First-principles data

r2SCAN on r2SCAN+rVV10 geometries run on a free-standing (001) film of 2 cation layers cut from monoclinic (P21/c) Hf0.5Zr0.5O2, Hf and Zr in alternate planes, with 2 H2O taken up on each face per 27 Å² cell (remark: not checked against measurements) finished: relative energy (references: bulk monoclinic P21/c and free H₂O, 0 K) = -61.0 meV per cation, energy of the parent bulk crystal relative to the bulk monoclinic (P21/c) phase = 0.3 meV per cation
LDA on r2SCAN+rVV10 geometries run on slab model of the monoclinic ZrO₂ (110) surface (P21/c, free-standing, 8 cation layers), surface loading of 3 H₂O for every 39 Å² of each face (remark: not checked against measurements) finished: relative energy (references: bulk monoclinic P21/c and free H₂O, 0 K) = -187.7 meV per cation
r2SCAN+rVV10 run on nonpolar o-phase (Pbcn) HfO₂ (001) film with 6 layers of metal ions and vacuum on both sides, indexing cell 4.9 Å × 5.7 Å × 5.2 Å, H₂O uptake of 1 per 28 Å² per side (remark: not checked against measurements) finished: relative energy (references: bulk monoclinic P21/c and free H₂O, 0 K) = 381.9 meV per cation, energy of the parent bulk crystal relative to the bulk monoclinic (P21/c) phase = 120.4 meV per cation